{"compound": "TiV₃(001) slab", "space_group": "Cmcm", "system": "film 6.3 angstroms in thickness", "method": "r²SCAN+rVV10", "computed band gap [eV]": 0.0}
{"compound": "W2RuNi", "space_group": "I4/mmm", "system": "(100) surface, 7.6 Å film", "method": "r²SCAN+rVV10", "computed band gap [eV]": 0.0}